Calculated properties

formula & space group & system & functional & remark & result \\
\hline
NiGe$_2$ & Pnnm & - & SevenNet-0 (machine-learned potential) & - & formation energy from the elements -0.2 eV atom⁻¹ \\
ordered Ti$_{0.8}$Zr$_{0.2}$ & I4/m & - & DFT (PBEsol) & - & C$_{33}$ 131.6 GPa; C$_{44}$ 59.68 GPa; Drude plasma energy ħω_p averaged over directions 3.600 eV; unscreened plasma energy in the basal plane 3.648 eV; free-carrier plasma energy in the c direction 3.502 eV; ρ × λ (directional average) 11.10 10⁻¹⁶ Ω m² \\
CaGeBr$_4$ & C2/m & - & r2SCAN+rVV10 & - & volume per atom 31 Å³/atom \\
Ag$_3$AlGa$_2$O$_6$ & C2/m & - & r2SCAN meta-GGA & - & volume per atom 12 Å³/atom \\
Ba$_3$Al$_2$ & P-3m1 & - & DFT (PBEsol) & doubtful: the cell is unstable against strain in DFT & C$_{11}$ 19.58 GPa; C$_{12}$ 21.99 GPa; C$_{13}$ 7.40 GPa; C$_{33}$ 36.94 GPa; C$_{44}$ 9.04 GPa \\
ScRhZnAu & Pmmm & - & r2SCAN+SOC & - & formation energy from the elements -0.7 eV atom⁻¹ \\
MgHgZnCdTe$_4$ & Cm & (010) biaxial strain, ε = -1% & DFT (PBEsol) & - & strain energy per atom 1.299 meV/atom; average in-plane normal stress (+ tensile, − compressive) -0.634 GPa \\
RbKMgCl4 & I4mm & - & OFR2 & - & hole conductivity effective mass (directional harmonic mean) 2.288 m₀ \\
MnCo2Al & Fm-3m & +2.4% biaxial strain in the (111) plane, other dimensions held & r2SCAN meta-GGA & - & near-Fermi-level density of states (DOS, window half-width ≈ 0.2 eV) 0.705 states/eV per atom; avg. Fermi velocity v$_F$ 1.902 10⁵ m/s; spin polarization near the Fermi level 5.51 %; largest atomic spin magnetic moment 3.026 μB; strain energy per atom 19.20 meV/atom; average in-plane normal stress (+ tensile, − compressive) 10.37 GPa \\
Pt$_2$AuZn$_3$ & P4/mmm & - & MS0 & - & formation energy from the elements -0.5 eV atom⁻¹ \\
Rh3ZnGa2 & P4/mmm & - & PET-OMat-S (machine-learned potential) & without LO-TO splitting & highest optical phonon frequency at Γ 233 cm-1 \\
HfNb$_3$C$_4$ & Pm-3m & - & SevenNet-0 (machine-learned potential) & - & longitudinal wave speed c$_L$ in a polycrystal 7.339 km/s; transverse acoustic velocity v$_T$ in polycrystalline form 4.014 km/s; elastic Debye temperature θ$_D$ 587.5 K \\
BeH2 & I-42d & -3.6% uniaxial strain along [100], other dimensions held & DFT-LDA & - & calculated direct band gap 5.415 eV \\
Hf2ZrSeTe5 & P3m1 & at 6 GPa & optB88-vdW & - & near-Fermi-level density of states (DOS, window half-width ≈ 0.2 eV) 0.259 states/eV per atom \\
Hf$_2$Se & P6$_3$/mmc & - & revTPSS & - & near-Fermi-level density of states (DOS, window half-width ≈ 0.2 eV) 0.370 states/eV per atom \\
Mg$_3$GeO & Imma & - & SG4 & doubtful & calculated bandgap energy 0.0 eV \\
TaNb2As5 & Cmc21 & - & DFT (PBEsol) & - & volumetric mass density 8.329 g cm⁻³; mean NN distance 2.550 angstrom; lattice parameter along the a axis 5.059 angstrom; lattice parameter b 11.08 angstrom; c-axis length 10.55 angstrom; avg. 1NN shell distance (As site) 2.605 angstrom \\
Sc$_2$Co$_3$Ga & R-3m & +1% strain along the [1-100] axis, no transverse cell relaxation & DFT (PBEsol) & without LO-TO splitting & highest optical phonon frequency at Γ 346 cm-1 \\
Zr2AlC & R3m & - & r2SCAN meta-GGA & - & formation energy from the elements -0.8 eV atom⁻¹ \\
Mg$_3$Pt$_6$CoNi$_2$ & C2/m & - & DFT (PBEsol) & - & incompressibility 187 GPa \\
BaCuSi$_2$ & R-3m & - & HSE06 hybrid DFT & doubtful: it includes the strain energy of another functional's geometry & formation energy from the elements -0.2 eV atom⁻¹ \\
LaTiAlGe$_2$ & I-4m2 & - & PBEsol+DMFT & - & calculated bandgap energy 0.0 eV \\
ZnPd$_2$Cu & Fm-3m & - & HSE03 & - & near-Fermi-level density of states (DOS, window half-width ≈ 0.2 eV) 0.128 states/eV per atom \\
Rb$_2$MnI$_4$ & I4/mmm & -2.25% biaxial strain in (001), no Poisson relaxation & optB86b-vdW+U & - & largest atomic spin magnetic moment 4.569 μB \\